DFT results

- Au₁₅Pt (P-6m2), neutral Au vacancy (V_Au) (site 3 of 5), in the gold-rich limit, using a cell of 32 atoms: r²SCAN defect formation energy 0.57 eV
- Tl₂HgF₂ (I4/mmm), neutral Hg on the Tl site (Hg_Tl), relative to the pure elements, supercell of 25 atoms: HSE06 (remark: doubtful: it includes the strain energy of another functional's geometry) defect formation energy 1.84 eV
- TaV2Fe3 (P4/mmm): r²SCAN lattice constant a 2.810 Å, lattice constant c 9.336 Å, density 10.14 g/cm³, mean distance to the nearest neighbour 2.441 Å, shortest distance between two atoms 2.348 Å
- ReWS₄, two-dimensional structure: TASK work function 4.04 eV
- ZrSnO₃ (R-3): rVV10 calculated band gap 2.17 eV
- Y8Ge5Te (I-4), neutral C interstitial, 28-atom cell: HSE12s density of states within about 0.4 eV of the Fermi level 0.441 states/eV per atom
- PdPt₃Sr₂Si₄ (P-4m2), neutral Si vacancy (V_Si) (site 1 of 3), 30-atom simulation cell: HISS density of states within about 0.4 eV of the Fermi level 0.406 states/eV per atom
- Al₂Ru (I4/mmm), Ru-site Sb (Sb_Ru), 1 out of 9: r²SCAN (remark: doubtful: the moment doesn't fit the electron count, so bands are partly filled on this k-mesh) net spin moment of the cell 2.63 μB, largest spin moment on one atom 0.478 μB